| Compound | Space group | Method | Result |
|---|---|---|---|
| Mg₄Ag₅AuInHg | P2/m | r2SCAN | mean distance from Ag to its 14 nearest neighbours 3.075 Å; mean distance from Au to its 14 nearest neighbours 3.056 Å |
| TiCu₃AgAl | Amm2 | r2SCAN | mean distance from Ag to its 14 nearest neighbours 2.796 Å |